{"compound": "gas-phase dissociation TaEtCl3⁺ (rearranged) → TaEtCl2 + Cl⁺", "method": "ωB97M-V//ωB97X-D3(BJ)", "remark": "not checked against measurements; a ground state's spin is unsure", "ΔE_diss(0 K) [eV]": 10.94}
{"compound": "non-polar orthorhombic (Pbcn) HfO2 with Al on 12.5% of the cation sites and Nb on 12.5% of the cation sites", "system": "stress-free, one quasi-random Hf24Al4Nb4O64 cell", "method": "HSE06 on r²SCAN+rVV10 geometries", "remark": "not checked against measurements", "calculated energy gap (counting any defect levels) [eV]": 4.8}
{"compound": "S(O)2(OH)(OOH) + GeH2(GeH3)2 → H2SO4 + GeH(OH)(GeH3)2 (in water)", "system": "un-ionized molecules at 1 M in pure water, without explicit solvation", "method": "ωB97M-V/C-PCM//B3LYP-D4", "remark": "checked against only a few measurements", "free energy of reaction ΔG_r (T = 25 °C) [kJ mol⁻¹]": -363.7}
{"compound": "a-TiO2 (4.1 OH/nm²)", "system": "reaction O-H* + Ru(tmm)(CO)3 → O-Ru(CO)3(tmm·H)* (Ru(tmm)(CO)3 = tricarbonyl(trimethylenemethane)ruthenium) at a full inhibitor layer of trimethoxy(propyl)silane (bound by Si(nPr)(OMe)3 + H* → SiC5H13O2* + CH4O; 2.0 per nm²), less one molecule per cell,, 1.46 nm² periodic slab model", "method": "rev-vdW-DF2//r²SCAN+rVV10", "remark": "not checked against measurements; one patch of a glass that a learned potential made", "transition-state energy referenced to the reactants at infinite separation [eV]": 0.54, "activation energy from the adsorbed state [eV]": 1.22, "inhibitor-induced shift in transition-state energy (inhibited minus uninhibited surface, each at its best site) [eV]": 0.19, "reaction energy to the adsorbed products, relative to the separated reactants [eV]": -0.60}
{"compound": "YAG (Y3Al5O12)", "space_group": "Ia-3d", "system": "phosphorus on the yttrium site, μ_i = μ_i(pure element) for every species", "method": "HSE", "remark": "a hybrid suits this metal reservoir poorly; not checked against measurements", "formation energy (E_F = E_g/2) [eV]": 8.33, "most stable charge state with the Fermi level at midgap [e]": 0.00, "E_form at the VBM (q = +2) [eV]": 2.62, "E_form at the VBM (q = 0) [eV]": 8.33}
{"compound": "surface step Ru(CH2CHCH2)* + O* → Ru(CH2CHCH)* + OH* on the (0001) face of ruthenium", "method": "harmonic transition-state theory on r²SCAN+rVV10//rev-vdW-DF2", "remark": "the same calculation in rev-vdW-DF2 missed its lab check on barriers", "log10(k_f/s⁻¹) at 200 °C, per site at unit coverages": -4.1, "log10(k_f/s⁻¹) at 300 °C, per site at unit coverages": -1.2, "log10(k_f/s⁻¹) at 400 °C, per site at unit coverages": 0.8, "log10 k_b (s⁻¹ per site, unit coverages) at 300 °C": 2.6}
{"compound": "HCN on C/Ir(111) at an C precoverage of 3.9 atoms/nm²", "system": "periodic surface cell of 1.03 square nanometres", "method": "rev-vdW-DF2", "remark": "this method missed its lab check on clean surfaces; the search may have missed a lower arrangement of the layer", "binding energy to the surface (negative if bound) [eV]": -1.03, "change in adsorption energy relative to the clean surface (positive = weaker binding) [eV]": 0.38}
{"compound": "freestanding (001)-oriented Hf0.5Zr0.5O2 thin film 6 cation layers thick, cut from the ferroelectric orthorhombic Pca2_1 phase", "system": "polar axis c, Hf and Zr in alternate planes, with 1 × (3 O replaced by 2 N) on each face per 26 Å² cell, faces named by its polarization as cut", "method": "LDA on r²SCAN+rVV10 geometries", "remark": "not checked against measurements", "ΔE_bulk of the parent phase relative to the m-phase (P21/c) [meV per cation]": 43.9}
{"compound": "gaseous Al(NMe2)2", "method": "PBE0-D3(BJ)", "total dipole moment [D]": 0.51, "highest occupied molecular orbital eigenvalue, ε_HOMO [eV]": -5.34, "calculated E_gap (HOMO-LUMO) [eV]": 3.35, "vibrational zero-point energy [kJ mol⁻¹]": 430.8, "S°(298 K) [J/(mol K)]": 413, "harmonic vibrational frequency of the most intense IR band [1/cm]": 2974}
{"compound": "Ga-Zn-O in the amorphous phase (Ga:Zn at. ratio 2:1)", "system": "O atom (bonded to 2 Ga and 1 Zn; 3.26 Å from the defect) at interstitial H (charge -1; as a hydroxyl; nearest metals Zn at 2.4 Å, Zn at 2.5 Å, Zn at 2.6 Å, Zn at 2.8 Å and Ga at 2.8 Å)", "method": "HSE06 on r²SCAN geometries", "remark": "such values missed their lab check; a learned potential made the glass; metals trap two of the electrons, and in HSE06 such forms are almost never as stable as charge +1; includes a lasting rearrangement of the glass", "¹⁷O NMR quadrupolar coupling parameter C_Q [MHz]": 5.98}
{"compound": "romarchite (SnO)", "system": "potassium on the tin site", "method": "HSE06 + a hydrogenic model with r²SCAN's band mass", "remark": "an unsure finite-size correction; this method missed its lab check", "transition level ε(0/-1) measured from the VBM [eV]": 0.11, "transition level ε(0/-1) measured down from the CBM [eV]": 0.23}
{"compound": "P42/nmc tetragonal ZrO2 containing 6.25% aluminum and 6.25% tantalum on the metal sites", "system": "zero pressure, one Zr28Al2Ta2O64 SQS", "method": "GGA-PBEsol", "remark": "not checked against measurements", "smallest of the three pseudocubic lattice parameters [Å]": 5.046, "b_pc (a_pc ≤ b_pc ≤ c_pc) [Å]": 5.053, "largest of the three pseudocubic cell lengths [Å]": 5.220}
{"compound": "CuAu-type In0.5Ga0.5As", "system": "hydrogen interstitial defect, In/Ga ordered on alternating (001) planes (real alloy mostly random), charge state +1, Cs symmetry", "method": "HSE06 at r²SCAN's lattice", "length of the H–As bond at the defect center in a supercell of 64 lattice sites with single-k-point sampling [Å]": 1.534}
{"compound": "RuAl", "space_group": "Pm-3m", "system": "freestanding 1.04-nm-thick (100)-oriented thin film, 7 atomic layers thick, Al-terminated top and bottom, top side covered with 5.6 ordered N adatoms per nm², current in the [011] direction at 300 K", "method": "PBEsol on rescaled r²SCAN geometries", "remark": "not checked against measurements", "ballistic conductance per unit width for a Fermi level shift of -0.2 eV [G₀/nm]": 10.7, "ballistic conductance per unit width for a Fermi level shift of -0.1 eV [G₀/nm]": 9.17, "ballistic conductance per unit width for a Fermi level shift of +0.1 eV [G₀/nm]": 6.96, "ballistic conductance per unit width for a Fermi level shift of +0.2 eV [G₀/nm]": 6.63}
{"compound": "reaction MoO2Br2(g) + 3/2 HCHO(g) → Mo(s) + 3/2 CO2(g) + 2 HBr(g) + 1/2 H2O(g)", "method": "rev-vdW-DF2", "remark": "this method missed its lab check, putting depositions too far uphill", "reaction energy from total electronic energies [eV]": 0.10, "reaction free energy at 200 °C with each gas at 1 bar [eV]": -0.75, "reaction free energy at 300 °C with each gas at 1 bar [eV]": -0.91, "reaction free energy at 400 °C with each gas at 1 bar [eV]": -1.07}
{"compound": "low quartz (SiO2)", "system": "pair made of nitrogen on the oxygen site and a copper interstitial defect, charge -1, spin 1/2, about C1 symmetry, nucleus: O with 2 Si at 1.61 to 1.62 Å, 3.11 Å from the atom with the most spin", "method": "PBEsol on HSE06 geometries", "remark": "this charge is never the stable one", "isotropic ¹⁷O HFCC [MHz]": -9.22, "uniaxial hyperfine constant b of the oxygen-17 nucleus (A∥ = a + 2b) [MHz]": -0.90, "e²qQ/h for ¹⁷O [MHz]": -5.38, "spin density integrated over the atom's Voronoi cell [electrons]": 0.011}